{"formula": "Zr2P3S", "sg": "P4mm, no. 99", "case": "(001) face", "xc": "RPBE", "N adsorption energy (RPBE) [eV]": 0.72}
{"formula": "Al2Ta3C", "sg": "P4132, no. 213", "case": "(110) face", "xc": "RPBE", "N adsorption energy (RPBE) [eV]": -1.67}
{"formula": "AlZn7Y2", "sg": "P4mm, no. 99", "case": "(112) face", "xc": "RPBE", "N adsorption energy (RPBE) [eV]": -0.95}
{"formula": "Li3AgZn", "sg": "P21/m", "case": "(10-1) surface", "xc": "RPBE", "N adsorption energy (RPBE) [eV]": -0.27}
{"formula": "Au3Rb2", "sg": "Immm, no. 71", "case": "(001) face", "xc": "RPBE", "remark": "relaxed again to a volume 12% larger than its try's", "N adsorption energy (RPBE) [eV]": 2.41}
{"formula": "Y5GeTe4", "sg": "I4/m, no. 87", "case": "(001) face", "xc": "RPBE", "N adsorption energy (RPBE) [eV]": -0.37}
{"formula": "Zr4MgN5", "sg": "I4/m, no. 87", "case": "(001) face", "xc": "RPBE", "N adsorption energy (RPBE) [eV]": 0.96}
{"formula": "Ca3Pd2Cu", "sg": "Pnma", "case": "(101) surface", "xc": "RPBE", "N adsorption energy (RPBE) [eV]": 0.08}
{"formula": "Nb3Ho2Si4", "sg": "P21/c, no. 14", "case": "(100) face", "xc": "RPBE", "N adsorption energy (RPBE) [eV]": -0.97}
{"formula": "Ga2CuRh", "sg": "Cmme, no. 67", "case": "(110) face", "xc": "RPBE", "N adsorption energy (RPBE) [eV]": 1.27}
{"formula": "orthorhombic dinickel germanide", "case": "(100) face", "xc": "RPBE", "N adsorption energy (RPBE) [eV]": 0.99}
{"formula": "ErTl7", "sg": "Fm-3m", "case": "(111) surface", "xc": "RPBE", "remark": "relaxed again to a volume 13% larger than its try's", "N adsorption energy (RPBE) [eV]": 0.44}